Within DD-PBE0 on HSE06 geometries, iridium incorporated on the zirconium sublattice (Ir_{Zr}) in m-ZrO2 (+3 charge state, S = 2, near-C1 symmetry) is found to have a total spin population on the Ir atoms of 1.60 electrons, a total spin population on the O atoms of 2.41 electrons and a total spin population on the Zr atoms of -0.01 electrons.